Crystal & Case & Method & Remark & ¹⁷O quadrupolar coupling constant C_Q [MHz] \\
\hline
underdense amorphous InGaZnO$_4$ of density 5.24 g/cm³ & O atom (bonded to 1 In, 1 Ga and 1 Zn; 3.35 Å from the defect) at interstitial H (charge -1; as H on metal; nearest metals Zn at 1.7 Å, Zn at 1.8 Å, Zn at 2.9 Å, In at 3.0 Å and Ga at 3.6 Å) & LAK on r2SCAN geometries & such values missed their lab check; a learned potential made the glass; usually not the lowest form at this charge; includes a lasting rearrangement of the glass & 4.59 \\